Calculated properties

1. diamond cubic elemental silicon, Fe-B pair (Feᵢ–B_Si), charge 0, C3v symmetry, local vibrational mode: the 2nd highest of 2 found about its light atoms, 2-fold degenerate: RPBE at r2SCAN's lattice (remark: further local modes may be missing) harmonic vibrational frequency (64-site supercell, single k-point) 551 cm^-1
2. amorphous SiO2 with 4.1 OH per nm², band of the C-H stretch of CH3 bonded to C (one mode per cell) at the reacting site before the step O-H* + O-Hf(NEtMe)3* → (O)2Hf(NEtMe)2* + HNEtMe (earlier: Hf(NEtMe)4 binds at O-H and loses NEtMe as HNEtMe), 1.5 nm² cell: r2SCAN+rVV10 (remark: such values missed their lab check in r2SCAN+rVV10; one small patch, and a learned potential made the glass) harmonic frequency ω 3078 cm^-1, anharmonic frequency (Morse estimate) 2951 cm^-1, harmonic wavenumber ν̃ of the deuterated analogue (D instead of H) 2272 cm^-1
3. beta-trisilicon tetranitride, H-vacancy pair (Hᵢ–Vac_N), charge -3, Cs symmetry, local vibrational mode: the highest of 2, mainly a stretch of Si-H: r2SCAN meta-GGA harmonic frequency ω 1769 cm^-1, harmonic wavenumber with deuterium substituted for the hydrogen atom of the defect 1269 cm^-1, wavenumber ν̃ in the harmonic approximation (Si-30 replacing one Si-28 atom 1.56 Å away from the defect's H) 1767 cm^-1